Computed values

formula & symmetry & system & functional & remark & calculated band gap [eV] & expt. \\
\hline
C6Cl4O2 & P21/c & at 4.5 GPa & HLE16 & - & 1.25 & - \\
In5AlP4Sb2 & Cm & -1% uniaxial strain along [010] & HSE06 & - & 0.40 & - \\
RbAgSiBr6 & P312 & - & HSE06 & - & 2.89 & - \\
BaSrYTaO$_{6}$ & #82 & - & DD-PBE0 & - & 5.75 & - \\
PbTi$_{3}$O$_{7}$ & #11 & under uniaxial strain of +3% in the [010] direction, other dimensions fixed & HSE06 & - & 3.37 & - \\
Rh & Fm-3m & +2.4% uniaxial strain along [111] & N12-SX & - & 0.00 & unstrained Rh (Fm-3m): band gap = 0 eV (a metal, no gap) \\
SrLaRu$_{2}$Pb$_{2}$ & #99 & lattice fixed to that of SrLaRu$_{2}$Ge$_{2}$ & AM05+SOC & - & 0.00 & - \\
C$_{2}$HCl$_{5}$ & #14 & - & LDA & - & 4.69 & - \\
MnPtNi2N & P4/mmm & spins parallel & PBEsol & - & 0.00 & - \\
CdSnCl6 & R-3 & on the lattice of CdRhCl6 & HSE06 & - & 3.54 & - \\
W$_{3}$Co$_{2}$Cu$_{3}$ & #189 & - & r2SCAN & - & 0.00 & - \\
C$_{3}$Br$_{5}$AuClN & #11 & - & rVV10 & doubtful: the cell's symmetry or starting geometry may have kept it from a lower structure & 2.08 & - \\
HfCo$_{2}$P$_{2}$ & #164 & - & r2SCAN & - & 0.00 & - \\
C$_{4}$H$_{5}$N$_{3}$O$_{2}$ & #1 & at 3 GPa & vdW-DF-C09 & - & 2.03 & - \\
Ti$_{2}$SnSSe$_{5}$ & #156 & lattice fixed to that of Hf$_{2}$SnSSe$_{5}$ & TASK & - & 0.51 & - \\
Ca$_{2}$Ta$_{2}$O$_{7}$ (calcium pyrotantalate) & #227 & uniaxially strained by -0.5% along [110] & DD-RSH-CAM & - & 4.55 & - \\